Mg2NiAg (space group P4/mmm) was studied in r²SCAN, where its width of the hyperbolic region equals 0.00 eV and its average interband dielectric loss factor ε″ over the 800–2500 nm band equals 19.
Within r²SCAN, Sr2Ag5Ga4 (space group Fmmm, No. 69) is found to have a width of the hyperbolic region of 0.00 eV and an average interband dielectric loss factor ε″ over the 800–2500 nm band of 44.
Within r²SCAN, La3RhAg2In3 (space group P-62m, No. 189) is found to have a width of the hyperbolic region of 0.00 eV and an average interband dielectric loss factor ε″ over the 800–2500 nm band of 33.
Within r²SCAN, LaNi4Cu8 (space group I4/mmm, No. 139) is found to have a width of the hyperbolic region of 0.00 eV and an average interband dielectric loss factor ε″ over the 800–2500 nm band of 45.
Within r²SCAN, MgZr2Rh3 (space group P4/mmm, No. 123) is found to have a width of the hyperbolic region of 0.00 eV and an average interband dielectric loss factor ε″ over the 800–2500 nm band of 34.
Within r2SCAN+rVV10, Sn6AsTe3Se2 (space group C2/m, No. 12) is found to have a width of the hyperbolic region of 0.00 eV and an average interband dielectric loss factor ε″ over the 800–2500 nm band of 21.
Within r²SCAN, Mg3Ga8 (space group Immm, No. 71) is found to have a width of the hyperbolic region of 0.00 eV and an average interband dielectric loss factor ε″ over the 800–2500 nm band of 35.
Ca5Pt3 (space group I4/mcm, No. 140) was studied in r²SCAN, where its width of the hyperbolic region equals 0.00 eV and its average interband dielectric loss factor ε″ over the 800–2500 nm band equals 30.
Y2PdCu (space group P21/m, No. 11) was studied in r²SCAN, where its width of the hyperbolic region equals 0.00 eV and its average interband dielectric loss factor ε″ over the 800–2500 nm band equals 37.
TiRh5 (space group Cmmm, No. 65) was studied in r²SCAN, where its width of the hyperbolic region equals 0.00 eV and its average interband dielectric loss factor ε″ over the 800–2500 nm band equals 80.
Within r²SCAN, PdIn (space group Cmcm, No. 63) is found to have a width of the hyperbolic region of 0.00 eV and an average interband dielectric loss factor ε″ over the 800–2500 nm band of 24.
La2AsTe (space group R-3m, No. 166) was studied in r2SCAN+rVV10, where its width of the hyperbolic region equals 0.00 eV and its average interband dielectric loss factor ε″ over the 800–2500 nm band equals 4.6.
Within r²SCAN, NiRh5Zn6 (space group Immm, No. 71) is found to have a width of the hyperbolic region of 0.00 eV and an average interband dielectric loss factor ε″ over the 800–2500 nm band of 17.
Within r2SCAN+U, B-phase vanadium(IV) oxide is found to have a width of the hyperbolic region of 0.35 eV and an average interband dielectric loss factor ε″ over the 800–2500 nm band of 5.0.
Within r²SCAN, Co4Al (space group I4/m, No. 87) is found to have a width of the hyperbolic region of 0.00 eV and an average interband dielectric loss factor ε″ over the 800–2500 nm band of 29.
Within r²SCAN, Ca3Mg2Zn (space group P4/mmm) is found to have a width of the hyperbolic region of 0.00 eV and an average interband dielectric loss factor ε″ over the 800–2500 nm band of 11.
Within r²SCAN, Sr4LaIn5 (space group P4/mmm, No. 123) is found to have a width of the hyperbolic region of 0.00 eV and an average interband dielectric loss factor ε″ over the 800–2500 nm band of 24.
Within r²SCAN, Sr3Pt2In3 (space group C2/m, No. 12) is found to have a width of the hyperbolic region of 0.00 eV and an average interband dielectric loss factor ε″ over the 800–2500 nm band of 36.
Within r²SCAN, Sc3Mg2Pd (space group Cmmm) is found to have a width of the hyperbolic region of 0.00 eV and an average interband dielectric loss factor ε″ over the 800–2500 nm band of 35.
Within r²SCAN, La2RhAu3Sn4 (space group P-4m2, No. 115) is found to have a width of the hyperbolic region of 0.00 eV and an average interband dielectric loss factor ε″ over the 800–2500 nm band of 29.
Nb12AuAl3 (space group Pmmm, No. 47) was studied in r²SCAN, where its width of the hyperbolic region equals 0.00 eV and its average interband dielectric loss factor ε″ over the 800–2500 nm band equals 57.
Within r²SCAN, La2Pd4Zn5 (space group Fmmm, No. 69) is found to have a width of the hyperbolic region of 0.00 eV and an average interband dielectric loss factor ε″ over the 800–2500 nm band of 41.
Sc5As4S (space group Immm, No. 71) was studied in r²SCAN, where its width of the hyperbolic region equals 0.00 eV and its average interband dielectric loss factor ε″ over the 800–2500 nm band equals 4.3.
Within r2SCAN+rVV10, CdBiSb (space group P-1) is found to have a width of the hyperbolic region of 0.00 eV and an average interband dielectric loss factor ε″ over the 800–2500 nm band of 41.
Within r²SCAN, Co3GeSi2 (space group P6/mmm) is found to have a width of the hyperbolic region of 0.79 eV and an average interband dielectric loss factor ε″ over the 800–2500 nm band of 15.
Zn4Al (space group I4/m, No. 87) was studied in r²SCAN, where its width of the hyperbolic region equals 0.00 eV and its average interband dielectric loss factor ε″ over the 800–2500 nm band equals 24.
Within r²SCAN, Y2Pd5Zn5 (space group Pmmm, No. 47) is found to have a width of the hyperbolic region of 0.00 eV and an average interband dielectric loss factor ε″ over the 800–2500 nm band of 33.
CuGa4 (space group Cmmm, No. 65) was studied in r²SCAN, where its width of the hyperbolic region equals 0.00 eV and its average interband dielectric loss factor ε″ over the 800–2500 nm band equals 54.
CaRhGa (space group P4/nmm, No. 129) was studied in r²SCAN, where its width of the hyperbolic region equals 0.00 eV and its average interband dielectric loss factor ε″ over the 800–2500 nm band equals 34.
Ba2GaBi4 (space group I4/mmm, No. 139) was studied in r2SCAN+rVV10, where its width of the hyperbolic region equals 0.00 eV and its average interband dielectric loss factor ε″ over the 800–2500 nm band equals 26.
Within r²SCAN, VCoAl (space group Cmcm, No. 63) is found to have a width of the hyperbolic region of 0.00 eV and an average interband dielectric loss factor ε″ over the 800–2500 nm band of 42.
Y3Cu4Zn4 (space group Immm, No. 71) was studied in r²SCAN, where its width of the hyperbolic region equals 0.00 eV and its average interband dielectric loss factor ε″ over the 800–2500 nm band equals 47.